Q: What does PBEsol ΔSCF on r²SCAN geometries give for a W atom (bonded to 1 O at 2.05 Å and 10 W at 2.70 to 3.21 Å; bonded to the added O; 4.4 Å into the electrode from the electrode's other outer plane) at interstitial O (3.6 Å into the electrode from the electrode's outer plane) in a stack of amorphous SiO2 between W(110) electrodes with 1.8 more O per nm² (remark: atoms' shifts narrowly missed their lab check; one small model of the interface; the stack has a lower, rebuilt form)?
A: The W 4f7/2 core-electron binding energy (CEBE) from the Fermi level, with one-line calibration to experiment is 31.36 eV, the ΔE_B(W 4f) relative to the electrode-interior average without the defect is 0.21 eV, the W 4f core-level shift in the initial-state approximation, relative to the average for atoms inside the electrode in the absence of the defect is 0.30 eV and the final-state shift ΔE_final(W 4f) from the defect-free electrode-interior average is -0.09 eV.

Q: What does LAK on r²SCAN geometries give for an O atom (bonded to 2 In and 2 Ga; to 1 In and 2 Ga without the defect; 2.76 Å from the defect) at an O vacancy with one H 2.8 Å away (charge -1; as H on metal; the missing O was bonded to 3 In; the metals nearest to the vacant site are In at 1.6 Å, In at 1.8 Å, In at 2.3 Å, In at 3.2 Å and Ga at 3.6 Å) in amorphous In-Ga-Zn-O (In:Ga:Zn = 3:1:1) (remark: such values missed their lab check; a learned potential made the glass; it may ionize in a larger cell; metals trap two of the electrons, and in HSE06 such forms are almost never as stable as charge +1)?
A: The ¹⁷O quadrupolar coupling constant C_Q is 2.72 MHz.

Task: estimate the r2SCAN meta-GGA result for GaInS₃ monolayer, α-In₂Se₃ structure, sulfur-gallium-sulfur-indium-sulfur from the bottom (energy zero: polar form, fourfold metal down, structure: AbCaB, sixfold metals, middle anion centred, lattice of the polar form) (remark: not checked against measurements).
Answer: energy relative to the polar form 595.87 meV per 5-atom cell

Q: What does a collision-limit estimate on CCSD(T)//PBE0-D3(BJ) give for the gas-phase reaction TiCl3(O2CH) → TiCl3 + O2CH (remark: not checked against measurements; a large T1 diagnostic; the program warned about an electronic state)?
A: The log10 of the upper limit to the high-pressure-limit rate constant (s⁻¹) at 200 °C is -25.2, the log10 of the upper limit to the high-pressure-limit rate constant (s⁻¹) at 300 °C is -17.5 and the log10 of the upper limit to the high-pressure-limit rate constant (s⁻¹) at 400 °C is -12.1.

Task: estimate the HSE06-D3(BJ)//r²SCAN+rVV10 result for the reaction Sn* + TaF5(g) → [1 Ta in Sn's place, with 1 F adsorbed]* + SnF4(g) at a top Sn atom (originally bonded to 5 O) on bare rutile SnO2(110) (1.29 nm² cell) (remark: not checked against measurements; sensitive to the slab's thickness).
Answer: reaction energy of the conversion 0.97 eV

Q: What does r²SCAN+rVV10 on rev-vdW-DF2 geometries give for an ordered monolayer of the silanetriol C18H40O3Si (O-H* + R-Si(OH)3 → O-Si(OH)2R* + H2O, R = octadecyl) on hydroxyl-covered m-ZrO₂(1̄11) bearing 4.5 bridging OH/nm² (remark: not checked against measurements; the silanes aren't cross-linked; a small difference, which magnifies errors; at one density or more, includes a rearrangement of the surface; at one density or more, protons moved, so the layer isn't quite the equation's product)?
A: The grafting energy per additional molecule between grafting densities of 2.25 and 4.51 nm⁻² (negative = favourable) is -2.1 eV.

Task: estimate the PBEsol (partly with r²SCAN force constants) + T-matrix and Boltzmann transport result for arsenic at an interstitial site (Asᵢ) in baddeleyite-type hafnium(IV) oxide (q = +3, without scattering by free carriers, defect density 1e20 cm^-3, a < b < c setting) (remark: the same calculation in r2SCAN missed its lab check on dopants that give free carriers; the defect's scattering is probably a little low; the host's anharmonic force constants fit less well than usual).
Answer: lattice thermal conductivity κ_lat in the [100] direction at 300 K 9.56 W/(m·K), κ_L along b at 300 K 10.7 W/(m·K) and phonon thermal conductivity normal to the (001) plane at 300 K 8.30 W/(m·K)

Q: What does harmonic transition-state theory on RPBE//rev-vdW-DF2 give for the reaction N2O* → N2* + O* on Rh(111) precovered with 1.9 (Cp) per nm² (1.57 nm² cell) (remark: the reactant is unbound in this method, so this means little)?
A: The log10 of the forward rate constant in s⁻¹ at 200 °C is 12.3, the log10 of the forward rate constant in s⁻¹ at 300 °C is 12.4 and the log10 of the forward rate constant in s⁻¹ at 400 °C is 12.6.